* Cu2FeGeS4 [I-42m, #121], +1.6% uniaxial strain along [001]: GGA-PBE (remark: not the ground state) net magnetic moment μ 0.49 μB/atom
* Co3Pd3In2Sn2 [Pmm2, #25]: revPBE net magnetic moment μ 0.28 μB/atom
* Li12Mn4SO11 [Amm2, #38]: HSE (remark: not the ground state) net magnetic moment μ 0.57 μB/atom
* Mn3Fe4Co [C2/m, #12]: GGA-PBEsol net magnetic moment μ 1.70 μB/atom
* NaTiSSe [Pmm2], +2% biaxial strain in the (001) plane: r²SCAN net magnetic moment μ 0.25 μB/atom
* MnSb2F12, sheet, +0.75% uniaxial strain in its plane, at right angles to a shortest lattice vector: HSE03 net magnetic moment μ 0.33 μB/atom
* NdOI [P4/nmm]: HSEsol net magnetic moment μ 1.00 μB/atom
* Mn3Co3Pt2 [P4mm]: GGA-PBE (remark: not the ground state) net magnetic moment μ 2.08 μB/atom
* Mn2Al2PbSn [P4mm, #99], on the lattice of Mn2Al2PbGe: MS2 net magnetic moment μ 0.57 μB/atom
* Fe6GaSn [P-6m2, #187]: r²SCAN net magnetic moment μ 1.84 μB/atom
* γ-HMnO2 [P21/c], +1.5% shear strain between [100] and [010]: mBJ net magnetic moment μ 0.00 μB/atom
* FeCo2Ni [P4/mmm, #123], +2% uniaxial strain along [100]: RPBE net magnetic moment μ 1.58 μB/atom